pristine Mo(110), surface Mo atom (bonded to 10 Mo, and to Si and Cl of the adsorbate; 0.1 Å above the adsorbate-free surface's top heavy atom; one of 3 alike) beside reacted SiHCl3 (split into SiH (on Mo) and 3 × Cl (on Mo)), adsorbed at an areal density of 0.89/nm² by r²SCAN+rVV10 (remark: other products may be lower) → minimum bond distance r_min(Mo–Mo) 2.69 angstrom, longest Mo–Mo bond 3.33 angstrom, Mo–Si(ads) bond length 2.43 angstrom, Mo–Cl(ads) bond length 2.58 angstrom